Calculated properties

elpasolite Cs2LiYCl6 (space group Fm-3m), ion: Cl, by: vacancy, directions: 1
functional: a learned potential (on structures that it relaxed and DFT didn't)
migration barrier for Cl by vacancies along the easiest path, by a learned potential: 0.81 eV